First-principles data

crystal	system	method	remark	result
amorphous SiO2 with 4.1 Si-CH3 per nm²	C atom (in C2H6Al; bonded to 3 H and Al; one of 2 alike) of reacted AlMe3 (split into C2H6Al (on O) and CH3 (on Si)), coverage 0.69 per nm²	r2SCAN on r2SCAN+rVV10 geometries	one small patch, and a learned potential made the glass; other products may be lower	ground-state q<sub>Bader</sub>(C) -0.65 e; final-state partial charge on C from Bader analysis, including the charge of the core hole -1.37 e; number of electrons gained by the adsorbate on core-hole formation from Bader analysis, which overestimates the charge transfer 0.10; CLS_max − CLS_min for C 1s over like atoms (initial state) 0.16 eV
amorphous 4:2:3 indium-gallium-zinc oxide	In atom (bonded to 6 O; 3.83 Å from the defect) at interstitial H (charge -1; as a hydroxyl; nearest metals Zn at 2.7 Å, Ga at 2.7 Å, Zn at 2.7 Å, In at 2.8 Å and In at 3.0 Å)	LAK on r2SCAN geometries	such values missed their lab check, which had only other elements; a learned potential made the glass; metals trap two of the electrons, and in HSE06 such forms are almost never as stable as charge +1; includes a lasting rearrangement of the glass	C_Q(¹¹⁵In) 95 MHz